Simulation summary

MgO3Zn2 (Pmm2, orthorhombic); DFT-PBEsol; energy of formation: -1.9 eV/atom
CdLaAuGa (F-43m); DFT-r2SCAN; energy of formation: -0.6 eV/atom
RbIrS2 (R-3m); DFT (LDA); energy of formation: -0.9 eV/atom
MgZr2C (P63/mmc); MACE-MPA-0 (machine-learned potential); energy of formation: -0.5 eV/atom
MgSeTe2Zn2 (P3m1, trigonal); DFT-HSE06 (remark: doubtful: it includes the strain energy of another functional's geometry); energy of formation: -0.8 eV/atom
ordered In0.5Ga0.5Ni (P4/mmm, tetragonal); r2SCAN+rVV10; energy of formation: -0.3 eV/atom
CoH6Sc (R-3m, rhombohedral); DFT-PBEsol; energy of formation: -0.3 eV/atom
SrMg4Ge3 (P4/mmm); DFT-HSE06 (remark: doubtful: it includes the strain energy of another functional's geometry); energy of formation: -0.4 eV/atom
BGa2InP4 (Pm, monoclinic); DFT (LDA) (remark: doubtful: it includes the strain energy of another functional's geometry); energy of formation: -0.1 eV/atom
ordered HfS0.5SeTe0.5 (P3m1, trigonal); rVV10; energy of formation: -1.2 eV/atom
ordered Eu5Mg0.5Cd0.5 (I4/mmm, tetragonal); DFT-r2SCAN; energy of formation: -0.1 eV/atom
ordered Ga0.25Al0.75As0.5P0.25Sb0.25 (Cm, monoclinic); DFT-PBEsol; energy of formation: -0.3 eV/atom
C4NbTi3 (R-3m, rhombohedral); SevenNet-0 (machine-learned potential); energy of formation: -0.8 eV/atom
S2Sb6SeZn3 (Cm, monoclinic); r2SCAN+D3(BJ); energy of formation: -0.3 eV/atom
ordered Mg0.4Zn0.6S0.2Te0.8 (R3m, rhombohedral); DFT-HSE06; energy of formation: -0.8 eV/atom
Cd2GaPd (Fmmm, orthorhombic); DFT-r2SCAN; energy of formation: -0.2 eV/atom
BeSe4Zn3 (Pm, monoclinic); DFT-PBEsol; energy of formation: -0.7 eV/atom
AlGa2N2Sb (Cm, monoclinic); DFT-r2SCAN; energy of formation: -0.4 eV/atom
ClH2I3Y2 (P3m1, trigonal); SCAN (remark: doubtful: it includes the strain energy of another functional's geometry); energy of formation: -1.6 eV/atom
Co2RuSn (Fm-3m); DFT-HSE06; energy of formation: -0.1 eV/atom
AlAs2Ga3GeSe (Cm, monoclinic); DFT-r2SCAN; energy of formation: -0.4 eV/atom
AuIn2Ni (R3m, rhombohedral); DFT (LDA) (remark: doubtful: it includes the strain energy of another functional's geometry); energy of formation: 0.1 eV/atom
O5SeY2 (Aem2, orthorhombic); DFT-PBEsol (remark: doubtful: it includes the strain energy of another functional's geometry); energy of formation: -2.6 eV/atom
Ag2CoNi3 (P2/m, monoclinic); DFT-PBEsol; energy of formation: 0.3 eV/atom